First-principles data

hexagonal intermetallic KCo2In9 in P6/mmm, No. 191, at p = 1 GPa by PBE (remark: without LO-TO splitting) → highest zone-center phonon 248 cm-1